First-principles data

Formula	Case	Functional	Remark	Result
reaction CH3CO* + O* → CH2CO* + OH* on the Ru(0001) surface	-	RPBE//rev-vdW-DF2	the barrier may be too low, as DFT didn't follow the whole path	Ea relative to separately adsorbed reactants 1.52 eV
vacuum-separated ZrO2 (011) slab containing 8 cation layers and constructed from the monoclinic structure (space group P21/c)	2x1 slab supercell without adsorbates	one-shot HSE06 on r2SCAN+rVV10 orbitals and geometries	not checked against measurements; the k-mesh can miss a band edge	mean electron affinity χ of the two faces, referenced to the bulk conduction band minimum 1.71 eV
the gas-phase reaction Co(CO)2(NO)(PH3) → Co(CO)2(NO) + PH3	-	ωB97M(2)//PBE0-D3(BJ)	this method missed its lab check; the functionals disagree widely; far from the other functionals	enthalpy of bond dissociation at 298 K 231.9 kJ/mol
elementary step CH3I* → CH3* + I* on Si-terminated MoSi2(10-11) (hexagonal phase)	-	harmonic transition-state theory on RPBE//rev-vdW-DF2	-	200 °C forward rate constant, log10(k/s⁻¹) 3.5; 300 °C forward rate constant, log10(k/s⁻¹) 5.0; 400 °C forward rate constant, log10(k/s⁻¹) 6.0; log10 of the reactive sticking coefficient at 300 °C -11.0